Calculations on HfSnO₃ in R3̄, no. 148 with r²SCAN+rVV10 yield a formation energy of -2.75 eV/atom.

With r²SCAN, we obtain for Ta4Rh9Pt7 in Pm a formation energy of -0.49 eV/atom.

When AlO(OH) (boehmite, Cmcm) is measured, the formation enthalpy is -2.558 eV/atom (298 K). Calculations on aluminium oxide hydroxide in C2/m, no. 12 with r²SCAN yield a formation energy of -2.45 eV/atom.

Calculations on Rb₃Mg₃H₂Br₇ in Cmcm, no. 63 with r²SCAN+rVV10 yield a formation energy of -1.51 eV/atom.